Computed values

BaMnCoP2 (I-4m2, tetragonal), (100)-oriented surface, 7.6 Å film | DFT (PBEsol) | work function Φ 3.73 eV